First-principles data

Task: estimate the DFT-r2SCAN result for W substituting for Cu at the unstable stacking fault for 1/6[112̄] slip on (111) in Cu (space group #225).
Answer: Bader charge of W (on the site nearest the fault plane) 0.58 e, distance from W to its nearest atom (on the site nearest the fault plane) 2.521 Å, Bader charge of W (far from the fault) 0.58 e, distance from W to its nearest atom (far from the fault) 2.565 Å and relaxation volume (far from the fault) 5.8 Å³

Q: What does PBEsol on rescaled r2SCAN geometries give for H bound to the Ti vacancy in AlTi (space group #123) (H coordination: 3 Ti + 2 Al) (remark: not checked against measurements; run without spin, though r2SCAN would give the crystal moments)?
A: The binding energy of interstitial H to the vacancy (positive if they attract, without zero-point energy) is 0.20 eV and the binding energy of interstitial H to the vacancy (positive if they attract, with zero-point energy from r2SCAN) is 0.20 eV.

Task: estimate the PBE0-D3(BJ) result for the gas-phase reaction WOCl4(PH3) → WOCl4 + PH3.
Answer: W-P distance to the leaving ligand in the reactant 2.862 Å, total Wiberg-Mayer bond order to the leaving ligand 0.27, relaxed force constant of the bond that breaks 43 N/m, Bader charge on the leaving ligand in the reactant 0.12 e and electronic dissociation energy to unrelaxed fragments 72 kJ/mol

Task: estimate the ωB97M(2)//PBE0-D3(BJ) result for the gas-phase reaction HfCl3(NiPr2) → HfHCl3 + iPrN=CMe2 (remark: not checked against measurements).
Answer: reaction enthalpy at 298 K 222.2 kJ/mol

Q: What does DFT-HSE06 give for indium and tantalum co-doped Hf₀.₅Zr₀.₅O₂, monoclinic P21/c polymorph, 12.5% and 12.5% of cation sites respectively (0 GPa, Hf₁₂Zr₁₂In₄Ta₄O₆₄ quasirandom supercell, single configuration) (remark: not checked against measurements)?
A: The shortest edge of the pseudocubic cell is 5.129 Å, the middle edge of the pseudocubic cell is 5.167 Å and the longest edge of the pseudocubic cell is 5.317 Å.

Task: estimate the LAK on r2SCAN geometries result for an H atom (neighbours In at 1.82 Å (which has 4 O), In at 1.93 Å (5 O); nearest O at 2.54 and 2.61 Å) at an O vacancy holding two H (charge 0; as one H on metal and a hydroxyl; the missing O was bonded to 3 In; nearest metals In at 2.0 Å, In at 2.1 Å, In at 2.3 Å, Zn at 3.0 Å and Zn at 3.2 Å) in amorphous InGaZnO4 (remark: such values missed their lab check, which had only other elements; a learned potential made the glass; it may ionize in a larger cell; includes a lasting rearrangement of the glass).
Answer: quadrupole coupling C_Q of ²H 0.065 MHz and field-gradient asymmetry η 0.18

Task: estimate the DFT-r2SCAN result for an O atom (bonded to 2 In and 1 Zn; to 2 In and 2 Zn without the defect; 1.67 Å from the defect) at interstitial H (charge +1; as a hydroxyl; nearest metals Zn at 2.4 Å, Zn at 2.5 Å, Zn at 2.6 Å, In at 2.7 Å and Zn at 2.8 Å) in non-crystalline In-Zn oxide of metal composition In:Zn = 1:3 (remark: not checked against measurements; a learned potential made the glass; includes a lasting rearrangement of the glass; without the cell's charged background, about 0.2 eV higher per unit of positive charge; with the core hole its sign may differ).
Answer: initial-state O 1s binding-energy shift (relative to its element's mean in the defect-free film) -0.23 eV and initial-state O 1s binding-energy shift (relative to the same atom without the defect) -0.21 eV

Task: estimate the r2SCAN+rVV10//rev-vdW-DF2 result for the reaction MoH2Cp2* → MoH2(cyclo[CCHCHCHCH])(Cp)* + H* on Mo(110) precovered with 4.6 NH per nm² (simulation cell of 1.75 nm² in the surface plane) (remark: the same calculation in rev-vdW-DF2 missed its lab check on clean surfaces' barriers).
Answer: activation barrier from the adsorbed reactant 1.19 eV and energy of the transition state relative to the gas-phase reactant -3.01 eV

Q: What does r2SCAN on r2SCAN+rVV10 geometries give for a slab model of the orthorhombic Pbcn HfO₂ (111) surface (free-standing, 4 cation layers) (Miller indices referred to a 4.9 × 5.7 × 5.2 Å cell, clean surface) (remark: not checked against measurements; it may have no barrier to the lower form; only metastable)?
A: The surface energy (mean of both faces) is 1.49 J/m², the energy relative to the bulk monoclinic (P21/c) phase is 651.9 meV per cation and the magnitude of the difference between its faces' vacuum levels is 0.00 eV.

Task: estimate the PBE0-D3(BJ)//ωB97X-D3(BJ) result for the gas-phase dissociative ionization e⁻ + AuMe(PF3) → AuMe⁺ + PF3 + 2 e⁻ (remark: not checked against measurements).
Answer: thermochemical threshold energy at 0 K 10.85 eV

Q: What does r2SCAN-D4//ωB97X-D3(BJ) give for the gas-phase dissociative electron attachment e⁻ + Rh(C5Me5)(CO) → Rh(CO) + C5Me5⁻ (remark: not checked against measurements; a ground state's spin is unsure)?
A: The thermochemical threshold energy at 0 K is 1.83 eV.

Q: What does DFT-PBEsol give for an SnS-type monolayer of SnSe (at +2% strain along the armchair axis with the other axis held, relaxed from a polar start) (remark: not checked against measurements)?
A: The 2D stress along the armchair axis (positive if tensile) is 0.63 N/m and the 2D stress along the zigzag axis (positive if tensile) is 0.46 N/m.

Q: What does RPBE//PBE0-D3(BJ) give for the gas-phase reaction RhH(CO)4 → Rh(CO)4 + H (remark: not checked against measurements)?
A: The reaction enthalpy at 298 K is 253.4 kJ/mol.

Q: What does DFT-HSE06 give for nitrogen in an interstitial position in zinc-blende CSi (3C polytype, charge +2, spin 1/2, about C2v symmetry, nucleus: C with 4 Si at 1.83 to 1.90 Å, 2.72 Å from the atom with the most spin, mean of 4 alike)?
A: The principal ¹³C hyperfine value (smallest in size) is 5.32 MHz, the principal ¹³C hyperfine value (middle in size) is 5.42 MHz, the principal ¹³C hyperfine value (largest in size) is 12.2 MHz and the core-polarization part of the isotropic ¹³C hyperfine coupling is -1.92 MHz.

Task: estimate the DFT-PBEsol result for the band of the twist of SiH2 bonded to I and O (mixed with the rock of SiH2 bonded to I and O; one mode per cell) at the reacting site after the step O-H* + SiH2I2 → O-SiH2I* + HI on α-cristobalite SiO₂(101) with a single-silanol density of 4.9 nm⁻² (lateral cell size 1.6 nm²) (remark: not checked against measurements; the product may have lower forms).
Answer: infrared intensity (per cell, field normal to the surface) 1.2 km/mol

Q: What does rev-vdW-DF2//r2SCAN+rVV10 give for the reaction N-H* + MoO2Cl2 → N-MoO2Cl* + HCl at a full inhibitor layer of butylamine (bound by BuNH2 → C4H11N*; 1.7 per nm²) on amorphous Si3N4 with 4.3 NH2 and 4.3 NH per nm² (1.16 nm² cell) (remark: not checked against measurements; an unconfirmed saddle; its edge-sharing tetrahedra may be unusually reactive; one patch of a glass that a learned potential made; the slab has a lower form)?
A: The transition-state energy (relative to the separated reactants) is -1.11 eV and the activation barrier (from the adsorbed state) is 0.53 eV.

Task: estimate the HSE06 on r2SCAN geometries result for an O atom (bonded to 3 In and 1 Ga; 3.21 Å from the defect) at interstitial H (charge +1; as a hydroxyl; nearest metals In at 2.6 Å, In at 2.7 Å, In at 2.7 Å, Ga at 2.9 Å and In at 3.0 Å) in amorphous In-Ga-Zn-O (In:Ga:Zn = 10:1:1) (remark: such values missed their lab check; a learned potential made the glass).
Answer: quadrupole coupling C_Q of ¹⁷O -2.42 MHz

Task: estimate the DFT-r2SCAN result for copper diffusing by the vacancy mechanism in NTi (space group #225) (substituting for N, as a complex with a vacant N site) (remark: this method missed its lab check).
Answer: activation energy of diffusion at a fixed vacancy concentration 2.87 eV

Q: What does CCSD(T)//PBE0-D3(BJ) give for the gas-phase reaction Ba(dmap)2 + H2O → Ba(OH)(dmap) + Hdmap (dmap: 1-dimethylamino-2-propoxo) (remark: not checked against measurements; the saddle lies below the separated products; the reactants first form a complex; the barrier from the reactants' complex may be much higher)?
A: The activation enthalpy at 298 K (one step, from separated reactants) is -74.2 kJ/mol.

Task: estimate the r2SCAN+rVV10 result for wurtzite AlN with Gd on 33.3% of the cation sites ((0001) film at +2% biaxial strain, one quasi-random Al32Gd16N48 cell) (remark: not checked against measurements).
Answer: longitudinal sound speed along c at open circuit 6.87 km/s

Task: estimate the r2SCAN+rVV10 result for polar orthorhombic (Pca21) Hf0.5Zr0.5O2 with Ge on 6.25% of the cation sites (clamped to the polar phase's (111) plane at -2% biaxial strain, in its own lowest orientation, one quasi-random Hf15Zr15Ge2O64 cell).
Answer: mean Bader charge of Ge 2.53 e, mean Bader charge of Hf 2.72 e, mean Bader charge of Zr 2.69 e and mean Bader charge of O -1.35 e

Q: What does harmonic transition-state theory on r2SCAN+rVV10//rev-vdW-DF2 give for the reaction Rh(acac)(CO)2* → Rh(CO)2* + acac* on Al/Rh-terminated RhAl(110) (acac: acetylacetonate) (remark: the same calculation in rev-vdW-DF2 missed its lab check on barriers; the barrier may be too low, as DFT didn't follow the whole path)?
A: The log10 of the forward rate constant in s⁻¹ (200 °C) is 8.9, the log10 of the forward rate constant in s⁻¹ (300 °C) is 9.9, the log10 of the forward rate constant in s⁻¹ (400 °C) is 10.6, the log10 of the backward rate constant in s⁻¹ (300 °C, per site at unit coverages) is 3.6 and the log10 of the reaction probability per collision from the gas (300 °C) is 0.0.

Task: estimate the r2SCAN ΔSCF on r2SCAN+rVV10 geometries result for a B atom (in B2H5; bonded to 3 H and B, and to 3 Co of the surface; one of 2 alike) of reacted B2H6 (split into B2H5 (on Co) and H (on Co)) on bare Co(0001) (coverage 1.19 per nm²) (remark: not checked against measurements; other products may be lower).
Answer: core-level B 1s binding-energy shift (relative to B bonded to 4 H and B in gaseous B2H6, after adding the adsorbate-free surface's work function) -3.20 eV, initial-state part of the B 1s shift (relative to B bonded to 4 H and B in gaseous B2H6, after adding the adsorbate-free surface's work function) 0.54 eV and final-state (screening) part of the B 1s shift (relative to B bonded to 4 H and B in gaseous B2H6, after adding the adsorbate-free surface's work function) -3.74 eV

Q: What does LAK on r2SCAN geometries give for a Zn atom (neighbours O at 1.95, 1.97, 1.98 and 2.03 Å; H at 1.74 Å; nearest metal Zn at 2.92 Å; 1.74 Å from the defect) at interstitial H (charge 0; as H on metal; nearest metals Zn at 1.7 Å, Zn at 1.8 Å, In at 3.0 Å, In at 3.1 Å and Zn at 3.2 Å) in non-crystalline In-Zn oxide of metal composition In:Zn = 1:1 (remark: a learned potential made the glass; the structure isn't a minimum in HSE06; this form is never the stable one in HSE06)?
A: The net s spin on the atom (in its PAW sphere) is -0.014 electrons, the net p spin on the atom (in its PAW sphere) is -0.012 electrons and the net d spin on the atom (in its PAW sphere) is 0.094 electrons.